According to LDA, Pb2ZrTiO6 (Imm2) has an E_form of -2.7 eV/atom.

At the GGA-PBE level, a (100)-oriented surface of lithium beryllium arsenide (LiBeAs) (P4/nmm, no. 129) (11.3 Å thick layer) shows an IP of 4.2 eV.

According to LDA, a Zr_Sc center (site 1 of 2) in scandium manganese oxide (ScMnO₃) (P6₃cm, no. 185) (substituted fraction x = 1/6) (remark: doubtful: it includes the strain energy of another functional's geometry) has a ΔE_sub of 0.4 eV.

At the GGA-PBEsol level, a (100)-oriented surface of hafnium germanide (Hf₃Ge₂) (P4/mbm, no. 127) (7.1 Å thick layer) shows an electronic density of states near the Fermi level (within about 0.2 eV) of 1.074 states/eV per atom.

According to GGA-PBEsol, niobia(010) (Pmmn, no. 59) (6.5 Å thick layer) has an electron affinity of 4.0 eV. Measurements on Nb2O5 (phase not stated) find an electron affinity of 4.33 eV.

According to GGA-PBE, Pt₂GeSi (Pmc2₁, no. 26) has a volume per atom of 16 Å³/atom.

According to MACE-MPA-0+D3(BJ) (machine-learned potential), a V_N× center (next to 3 Si) in GeSi₅N₈ (I-4, no. 82) (28-atom cell, μ_i = μ_i(pure element)) has an E_f of 4.7 eV.

According to GGA-PBEsol, a (100)-oriented surface of CoFe intermetallic (Cmmm, no. 65) (6.9 Å thick layer) has a mean nearest-neighbor separation of 2.365 Å, a film thickness measured between the outermost atomic centers of 5.511 Å and a minimum nearest-neighbour distance of 2.340 Å.

According to GGA-PBE, a Mg_Zn center in ZnAl₂ intermetallic (P-3m1, no. 164) (-3% (0001) biaxial strain ({111} of the parent cubic lattice), 1 out of 9 replaced) has an a of 2.741 Å, a cell parameter along the c axis of 7.220 Å, an average distance from the impurity site to the 12 nearest atoms of 2.838 Å and a change in average atomic volume of 0.680 %.

According to rigid-ion Morse (force field), a (001)-oriented surface of karrooite (magnesium dititanate) (Cmcm, no. 63) (9.9 Å thick layer) has an E_surf of 1.4 J/m2.

At the PET-OMat-S (machine-learned potential) level, Y₂ScInGa₂N₆ (Cm, no. 8) (remark: doubtful: the cell and its end members may not have kept one structure) shows a mixing energy relative to Sc₃InGa₂N₆ and Y₃InGa₂N₆ in the Cm structure of 13.37 meV per atom.

According to r²SCAN+D3(BJ)-ATM, a two-dimensional structure of SbRhS₄ has an IP of 5.9 eV.